DFT results

Compound, Symmetry, Case, Method, Ionisation energy [eV]
trigonal CsMoTeO6(11-20) surface, P312, 10.7 Å slab, r²SCAN, 7.3